DFT results

the reaction CH2CHCHC* → CHCHCHC* + H* on Al/Rh-terminated RhAl(110)
functional: optB88-vdW//rev-vdW-DF2
remark: not checked against measurements
energy of reaction with all species adsorbed separately: 0.07 eV

an isolated pair of neutral Ni and Os atoms, lowest electronic state found, relative to the separate atoms
functional: scalar-relativistic LDA
remark: not checked against measurements
pair potential V(r) at r = 0.35 Å: 7530.0 eV
pair potential V(r) at r = 0.4 Å: 5077.2 eV
pair potential V(r) at r = 0.45 Å: 3546.2 eV
pair potential V(r) at r = 0.5 Å: 2543.6 eV
pair potential V(r) at r = 0.6 Å: 1352.9 eV
pair potential V(r) at r = 0.7 Å: 727.9 eV

wurtzite Al0.67Sc0.33N alloyed with Gd at 16.7% of the cation sites, stress-free, Al24Sc16Gd8N48 SQS supercell, one configuration, monodomain
functional: LDA
remark: the same calculation in r2SCAN+rVV10 missed its lab check
piezoelectric charge coefficient (d33): 48.3 pm/V
piezoelectric charge coefficient (d31): -18.1 pm/V
piezoelectric charge coefficient (d15): -3.1 pm/V
piezoelectric strain coefficient d33,f of a laterally clamped film, along c: 18.61 pm/V

amorphous InGaZnO4 generated with a cooling rate of 270 K/ps, In atom (bonded to 6 O at 2.08 to 2.37 Å), pristine structure from quench run 5
functional: r2SCAN with semicore states
remark: such values missed their lab check, which had only other elements; a learned potential made the glass; the sign means little, as η is near 1
quadrupole coupling constant C_Q of ¹¹⁵In: -143 MHz

the gas-phase reaction Al(Me-amd)(CH3)2 → Al(CH3)3 + CH3NCNCH3, Me-amd: N,N'-dimethylacetamidinate
functional: transition-state theory on r2SCAN-D4//PBE0-D3(BJ) with Lindemann falloff
remark: the same calculation in ωB97M-V missed its lab check on main-group rates; the saddle lies below the separated products; a bond opens before this saddle, over an unknown barrier
common logarithm of an upper bound to k in s⁻¹ at 300 °C, N2 bath gas at 100 Pa: -7.4

amorphous In-Ga-Zn oxide (In:Ga:Zn = 3:1:2), Zn atom (bonded to 5 O at 1.98 to 2.23 Å), defect-free, quenched sample 3
functional: LAK on r2SCAN geometries
remark: such values missed their lab check; a learned potential made the glass
C_Q(⁶⁷Zn): 13.4 MHz

the gas-phase dissociative electron attachment e⁻ + ZrCl3(OPh) → ZrCl2(OPh) + Cl⁻
functional: B2GP-PLYP-D3(BJ)//ωB97X-D3(BJ)
remark: not checked against measurements
thermochemical threshold at 0 K: 1.52 eV

amorphous HfO2 surface bearing 6.7 OH groups per nm², reaction O-H* + Hf(MeCp)2Me2 → O-Hf(MeCp)Me2* + MeCpH (Hf(MeCp)2Me2 = dimethylbis(methylcyclopentadienyl)hafnium) at a full inhibitor layer of (dimethylamino)trimethylsilane (bound by SiMe3(NMe2) + H* → SiC3H9* + C2H7N; 2.5 per nm²), 1.19 nm² supercell
functional: ωB97M-V//r2SCAN+rVV10
remark: not checked against measurements; from a constrained structure, not a true saddle; one patch of a glass that a learned potential made
energy of the transition state with respect to the separated reactants: 3.07 eV
activation energy from the adsorbed state: 3.96 eV
ΔETS = ETS(with inhibitor) − ETS(without inhibitor), best site on each surface: 2.98 eV

clean Cu2O(111), ordered monolayer of the sulfonic acid C18H38O3S (R-SO3H → RSO3* + H*, R = octadecyl, H* on a surface anion)
functional: optB88-vdW on rev-vdW-DF2 geometries
remark: this kind of calculation missed its lab check; a non-stoichiometric surface may be more stable; at one density or more, not every molecule is bonded to the surface; at one density or more, protons moved, so the layer isn't quite the equation's product; at one density or more, includes a rearrangement of the surface
most favorable packing density by energy per molecule (3.23 or 4.84): 3.23 molecules/nm²

tetragonal RhHg2 (No. 123), DFT-r2SCAN optimised crystal structure
functional: HSE06 + Boltzmann transport with a constant mean free path
remark: not checked against measurements
Δρ⊥/ρ0 (orbital, averaged over three axes, Bλ = 100 T·nm): 0.84 %
Δρ⊥/ρ0 (orbital, averaged over three axes, Bλ = 1000 T·nm): 23 %
orbital contribution to the longitudinal magnetoresistance at Bλ = 100 T nm, averaged over x, y and z: 0.25 %
orbital contribution to the longitudinal magnetoresistance at Bλ = 1000 T nm, averaged over x, y and z: 7.8 %

cubic Mo (No. 229), Cu replacing Mo at the peak of the γ-surface path for a 1/2[11-1] displacement on (112)
functional: r2SCAN
net atomic charge of Cu from Bader analysis, site nearest the fault plane: -0.46 e
nearest-neighbour distance of Cu at the site closest to the fault plane: 2.624 angstrom
QTAIM charge of Cu at a site remote from the fault: -0.36 e
nearest-neighbor distance of Cu far from the fault: 2.743 angstrom
V_rel (far from the fault): -3.0 Å3

isolated neutral Cu–Ta diatomic system, lowest state identified, atoms colliding head-on, vs. initial relative kinetic energy
functional: scalar-relativistic ωB97M-V
remark: not checked against measurements
r_min at 300 eV: 0.857 angstrom
r_min at 1000 eV: 0.648 angstrom
r_min at 3000 eV: 0.4737 angstrom

ferroelectric orthorhombic ZrO2, F_O, at the 4a Wyckoff position with 3 Zr + 1 O neighbours, average distance 2.23 Å
functional: HSE06
remark: the host's gap may be too narrow; this method missed its lab check
(+/0) level relative to the valence band maximum: 5.14 eV
donor ionization energy (+/0): 0.39 eV

bare Ru(0001), reaction [C4H11O3P]* + Ru(tmm)(CO)3 → [C4H11O3P]Ru(tmm)(CO)2* + CO (Ru(tmm)(CO)3 = tricarbonyl(trimethylenemethane)ruthenium) at a full inhibitor layer of butylphosphonic acid (bound by BuPO3H2 → PC4H10O3* + ½ H2; 5.7 per nm²), less one molecule per cell,, 1.57 nm² cell
functional: optB88-vdW//r2SCAN+rVV10
remark: not checked against measurements; from a constrained structure, not a true saddle; the reference layer relaxed to a lower form
energy of the transition state with respect to the separated reactants: 3.49 eV
activation energy from the adsorbed state: 4.10 eV

aqueous-phase Si–O bond rupture by OH⁻ in a strained SiO2 model (Si(OH)2-O unit of the Si(OH)2O(SiH2O)2 ring), 1 M etchant, 3 more waters treated explicitly, associative channel
functional: PBE0-D3(BJ)/SMD//B3LYP-D4
remark: this method missed its lab check; the change with temperature is unreliable
log₁₀(k_TST/s⁻¹) per bond (80 °C, [etchant] = 1 M): 3.7

wz-AlN with Sc on 16.7% of all cation sites, added plane by plane to adjacent (0001) layers, relaxed lattice, Al40Sc8N48 simulation cell
functional: r2SCAN
remark: the same calculation in r2SCAN+rVV10 missed its lab check
electromechanical coupling factor kt²: 7.3 %